Compound & Space group & Case & Method & Remark & Segregation energy per P atom from the bulk to the relaxed fracture surface (negative for an embrittler) [eV] & Relative change in relaxed cleavage energy compared with the pristine crystal [%] & Relaxed cleavage energy (sum over both faces) [J m-2] \\
\hline
cubic titanium mononitride & Fm3̄m & decohesion at a (100) layer of phosphorus atoms substituting for nitrogen, 2.79 P/nm² (1 per 4 in-plane primitive cells), charge-neutral cell, cleaved between planes 2.12 Å apart, Ti and N in the outermost layer of both faces & PBEsol on rescaled r²SCAN geometries & not checked against measurements & -3.43 & -52.2 & 1.422 \\